Computed values

At the r²SCAN level, KLuW2O8 (C2/c) shows a cohesion energy calculated with SO coupling of 6.33 eV/atom.
At the r²SCAN level, Ta3O7F (Cmmm) shows a cohesion energy calculated with SO coupling of 7.03 eV/atom.